[r²SCAN] Bi3Hf on amorphous HfO2 (remark: a learned potential made the glass): work function of the separated electrode = 3.909 eV, unrelaxed W_sep = 1.182 J/m2